Compound; Symmetry; System; Theory; Result
TiWCu; P4/nmm; (110) surface; r²SCAN; work function φ 4.71 eV
ordered Hf₀.₅Ti₀.₅Se₂; P2/m, #10; -; r2SCAN+rVV10; ΔE_f -1.41 eV per atom